Calculated properties

chalcopyrite ZnSnAs₂ (I4̄2d); r2SCAN, of the electrons alone, at long wavelengths; optical anisotropy Δn: 0.008; n: 3.739